First-principles data

Within r²SCAN+rVV10, perovskite CaTiO3:Ba,Zr (1 Ba_Ca + 1 Zr_Ti per 8 f.u.) (single SQS, zero stress, space group P1) (remark: not checked against measurements) is found to have an effective coordination number (ECN) of barium of 11.6, a max. Ba displacement from ideal site of 0.08 angstrom, an average length of the bonds to titanium of 1.936 angstrom, a shortest bond distance involving titanium of 1.810 angstrom, an effective coordination number (ECN) of titanium of 5.4 and a max. Ti displacement from ideal site of 0.22 angstrom.

Hf0.5Zr0.5O2 (polar orthorhombic Pca2₁) doped with Ba on 3.12% of the cation sublattice and charge-balanced by vacancies on 1.56% of O sites (in-plane lattice fixed to the polar phase's (001) plane at +3% biaxial strain, most stable orientation of this phase, one Zr16Hf15BaO63 special quasirandom structure) was studied in r²SCAN+rVV10, where its effective CN of Ba equals 6.8, its average bond distance of Ba to its bonded neighbors equals 2.618 angstrom, its effective CN of Hf equals 6.3, its average bond distance of Hf to its bonded neighbors equals 2.132 angstrom, its effective CN of Zr equals 6.4 and its average bond distance of Zr to its bonded neighbors equals 2.149 angstrom.

Within r²SCAN+rVV10, antipolar orthorhombic (Pbca) ZrO2 with Ba on 6.25% of the cation sites and compensating vacancies on 3.12% of the O sites (clamped to the polar phase's (001) plane at -2% biaxial strain, in its own lowest orientation, one quasi-random Zr30Ba2O62 cell) is found to have an effective CN of Ba of 7.1, an average bond distance of Ba to its bonded neighbors of 2.644 angstrom, an effective CN of Zr of 6.5, an average bond distance of Zr to its bonded neighbors of 2.140 angstrom, an effective CN of O of 3.2 and an average bond distance of O to its bonded neighbors of 2.140 angstrom.